Calculated properties

r2SCAN on HSE06 geometries gives W on Hf's site next to a vacancy of Hf in monoclinic HfO2 (space group P21/c) (charge -1, spin 1/2, about C1 symmetry, nucleus: Hf with 7 O at 2.05 to 2.21 Å, 2.11 Å from the atom with the most spin) (remark: this charge is never the stable one; the isotropic part lacks core polarization) an isotropic ¹⁷⁷Hf hyperfine coupling a of -26.5 MHz and an axial ¹⁷⁷Hf hyperfine coupling b (A∥ = a + 2b) of -0.52 MHz.